First-principles data

DD-RSH-CAM + a hydrogenic model with r2SCAN's band mass predicts that an Er substitutional on Mo (Er_Mo) in 3R-MoS₂ (R3m, No. 160) (remark: the carriers may be the host's own; this method missed its lab check; 4f levels left out) has a (1−/0) CTL above the VBM of 0.08 eV and a (1−/0) CTL below the CBM of 1.24 eV.
rev-vdW-DF2 predicts that the dissociation step O₂(a) → 2 O(a) over Rh(211) with an acac surface density of 1.7 nm⁻² (1.78 nm² cell, acac: acetylacetonate) (remark: not checked against measurements; an adsorbed state may be short-lived) has a reaction energy with each species adsorbed separately of -2.44 eV.
ωB97M-V//r2SCAN+rVV10 predicts that the reaction P(SiH3)3(g) → P(SiH3)2* + SiH3* (dissociative adsorption) at neighbouring atoms of two dimers in one row (bare Si and bare Si) on otherwise hydrogen-covered silicon (001)-(2×1) surface (periodic surface cell, 2.36 nm²) (remark: r2SCAN+rVV10 missed its lab check on barriers; a lower path may exist) has an energy barrier measured from the adsorbed state of 0.22 eV, an E_TS relative to separated reactants of -1.61 eV and a barrier for the reverse reaction of 1.64 eV.
PBEsol on HSE06 geometries predicts that the Y–O complex (Y_Al–Oᵢ) in alpha-Al₂O₃ (R-3c, No. 167) (charge -1, spin 1/2, about C1 symmetry, nucleus: Al with 6 O at 1.84 to 2.04 Å, 1.9 Å from the atom with the most spin) (remark: this charge is never the stable one; the isotropic part lacks core polarization) has an isotropic component of the aluminum-27 hyperfine interaction of -11.3 MHz and a ²⁷Al anisotropic hyperfine constant b (A∥ = a + 2b) of 0.73 MHz.
optB88-vdW//rev-vdW-DF2 gives Si₂H₆(a) → SiH₃SiH₂(a) + H(a) on the Mo(110) surface with a preadsorbed fluorine density of 7.1 atoms/nm² (cell cross-section 1.12 nm^2) (remark: the same calculation in rev-vdW-DF2 missed its lab check on clean surfaces' barriers; the layer rearranges into a higher form than its reference, and a lower one may exist; an adsorbate has partly split) an activation energy of the reverse reaction from the separately adsorbed products of 0.22 eV.
HSE06 gives Tc on Zn's site in zincite (ZnO) (charge +3, spin 1, about C3v symmetry, nucleus: O with 4 Zn at 1.93 to 1.99 Å, 3.98 Å from the atom with the most spin, mean of 6 alike) a ¹⁷O A-tensor eigenvalue of smallest magnitude of -0.82 MHz, an intermediate-magnitude principal value of the ¹⁷O hyperfine tensor of -0.90 MHz, a largest-magnitude principal value of the ¹⁷O hyperfine tensor of -1.99 MHz and a core-polarization contribution to the ¹⁷O isotropic hyperfine coupling constant of 0.21 MHz.
r2SCAN predicts that a Ga atom (bonded to 4 O; 3.89 Å from the defect) at interstitial H (charge -1; as H on metal; nearest metals Zn at 1.7 Å, Zn at 1.8 Å, Zn at 1.9 Å, Zn at 2.6 Å and Zn at 3.3 Å) in amorphous gallium zinc oxide with an atomic Ga:Zn ratio of 1:2 (remark: not checked against measurements; a learned potential made the glass; usually not the lowest form at this charge; without the cell's charged background, about 0.2 eV higher per unit of positive charge; with the core hole its sign may differ) has an initial-state chemical shift of the Ga 1s binding energy from its mean in the defect-free film of 0.26 eV and a ΔE_B(Ga 1s, initial state) with respect to the same site in the defect-free cell of -0.17 eV.
r2SCAN ΔSCF on r2SCAN+rVV10 geometries gives a C atom (in CH3; bonded to 3 H, and to 3 W of the surface) of the adsorbed product of the step InMe3 → InMe2* + Me* on bare W(110) (coverage 0.88 per nm²) (remark: not checked against measurements; the product may have lower forms) an E_B(C 1s) + Φ(adsorbate-free surface) − E_B(C 1s, C bonded to 3 H and In in gas-phase InMe3) of 0.02 eV, an initial-state part of the C 1s shift (relative to C bonded to 3 H and In in gaseous InMe3, after adding the adsorbate-free surface's work function) of 2.81 eV and a final-state (screening) part of the C 1s shift (relative to C bonded to 3 H and In in gaseous InMe3, after adding the adsorbate-free surface's work function) of -2.79 eV.